gas-phase dissociative ionization e⁻ + AlMe2F → AlMeF + CH3⁺ + 2 e⁻ by ωB97M-V//ωB97X-D3(BJ) (remark: not checked against measurements) → thermochemical threshold at 0 K 13.38 eV
gas-phase dissociative ionization e⁻ + CH2NHMe → NHMe⁺ (rearranged) + CH2 + 2 e⁻, parent molecule: methylaminomethyl radical by B2GP-PLYP-D3(BJ)//ωB97X-D3(BJ) (remark: not checked against measurements) → thermochemical threshold at 0 K 10.15 eV
the gas-phase dissociative ionization e⁻ + AlMe2(iPr) → AlMe(iPr) + CH3⁺ + 2 e⁻ by r²SCAN-D4//ωB97X-D3(BJ) (remark: not checked against measurements) → thermochemical threshold at 0 K 13.39 eV
dissociative ionization of gas-phase GeH₂(AsH₃) by electron impact to give GeH(AsH₃)⁺ + H + 2e⁻ by PBE0-D3(BJ)//ωB97X-D3(BJ) (remark: not checked against measurements) → thermochemical threshold at 0 K 9.61 eV
dissociative attachment of a free electron to MgI(OH) (gas phase, products Mg(OH)⁻ and I) by r²SCAN-D4//ωB97X-D3(BJ) (remark: not checked against measurements) → thermochemical threshold at 0 K 2.40 eV
dissociative (e,2e) reaction of gas-phase SnHBr₃ leading to neutral SnBr₃ and the H⁺ ion by B2GP-PLYP-D3(BJ)//ωB97X-D3(BJ) (remark: not checked against measurements) → thermochemical threshold at 0 K 16.28 eV
the gas-phase ion-pair formation e⁻ + In(OMe) → In⁺ + OCH3⁻ + e⁻ by r²SCAN-D4//ωB97X-D3(BJ) (remark: not checked against measurements) → thermochemical threshold at 0 K 7.80 eV
gas-phase DEA reaction NF₂Br + e⁻ → NF₂ + Br⁻ by CCSD(T)//ωB97X-D3(BJ) (remark: not checked against measurements) → thermochemical threshold at 0 K -2.25 eV
the gas-phase ion-pair formation e⁻ + SiCl2(SMe2) → SiCl(SMe2)⁺ + Cl⁻ + e⁻ by B2GP-PLYP-D3(BJ)//ωB97X-D3(BJ) (remark: not checked against measurements) → thermochemical threshold at 0 K 6.88 eV
dissociative ionization of gas-phase ClF₂ by electron impact to give ClF⁺ + F + 2e⁻ by ωB97M-V//ωB97X-D3(BJ) (remark: not checked against measurements) → thermochemical threshold at 0 K 13.25 eV
gas-phase ion-pair formation e⁻ + RuCp(CO) → RuCp⁻ + CO⁺ + e⁻ by CCSD(T)//ωB97X-D3(BJ) (remark: not checked against measurements; some of this molecule's thresholds have a large triples correction; a ground state's spin is unsure) → thermochemical threshold at 0 K 15.79 eV
gas-phase dissociative electron attachment e⁻ + n-C4H10 → CH3CHCH2CH3⁻ + H, parent molecule: butane by PBE0-D3(BJ)//ωB97X-D3(BJ) (remark: not checked against measurements) → thermochemical threshold at 0 K 4.27 eV
gas-phase dissociative ionization e⁻ + Zr(SiH3)(OMe)3 → Zr(SiH3)(OMe)2 + OCH3⁺ (rearranged) + 2 e⁻ by ωB97M-V//ωB97X-D3(BJ) (remark: not checked against measurements) → thermochemical threshold at 0 K 12.27 eV
electron-impact ion-pair formation from gas-phase AlF(OH) giving Al(OH)⁺ and F⁻ by CCSD(T)//ωB97X-D3(BJ) (remark: not checked against measurements) → thermochemical threshold at 0 K 10.25 eV
the gas-phase ion-pair formation e⁻ + HfF3 → HfF2⁺ + F⁻ + e⁻ by r²SCAN-D4//ωB97X-D3(BJ) (remark: not checked against measurements) → thermochemical threshold at 0 K 11.15 eV
gas-phase dissociative electron attachment e⁻ + MoCl3(PMe3) → MoCl3⁻ + PMe3 by r²SCAN-D4//ωB97X-D3(BJ) (remark: not checked against measurements; a ground state's spin is unsure) → thermochemical threshold at 0 K -0.79 eV
gas-phase DEA reaction GeH(NH₂)₂ + e⁻ → Ge(NH₂)₂ + H⁻ by ωB97M-V//ωB97X-D3(BJ) (remark: not checked against measurements) → thermochemical threshold at 0 K 0.35 eV
gas-phase dissociative ionization e⁻ + tBu-amd → CH3C(N)NC(CH3)3⁺ (rearranged) + tBu + 2 e⁻, parent molecule: the neutral radical of the N,N'-di-tert-butylacetamidinato ligand by PBE0-D3(BJ)//ωB97X-D3(BJ) (remark: not checked against measurements) → thermochemical threshold at 0 K 8.44 eV
electron-impact ion-pair formation from gas-phase MoSCl₂ giving MoCl₂⁺ and S⁻ by CCSD(T)//ωB97X-D3(BJ) (remark: not checked against measurements; some of this molecule's thresholds have a large triples correction) → thermochemical threshold at 0 K 11.28 eV
the gas-phase dissociative electron attachment e⁻ + SbO → Sb + O⁻ by CCSD(T)//ωB97X-D3(BJ) (remark: not checked against measurements) → thermochemical threshold at 0 K 2.76 eV
gas-phase dissociative electron attachment e⁻ + MoCl3(NCMe)2 → MoCl3(NCMe)⁻ + MeCN, NCMe: acetonitrile by r²SCAN-D4//ωB97X-D3(BJ) (remark: not checked against measurements) → thermochemical threshold at 0 K -1.06 eV
dissociative ionization of gas-phase C₂F₅Cl by electron impact to give C₂F₅⁺ + Cl + 2e⁻, parent molecule: chloropentafluoroethane by r²SCAN-D4//ωB97X-D3(BJ) → thermochemical threshold at 0 K 12.80 eV
gas-phase DEA reaction CHFBrI + e⁻ → CHFI + Br⁻ by ωB97M-V//ωB97X-D3(BJ) (remark: not checked against measurements) → thermochemical threshold at 0 K -0.53 eV
gas-phase dissociative electron attachment e⁻ + SnMe3Et → SnMe3⁻ + C2H5 by r²SCAN-D4//ωB97X-D3(BJ) (remark: not checked against measurements) → thermochemical threshold at 0 K 0.96 eV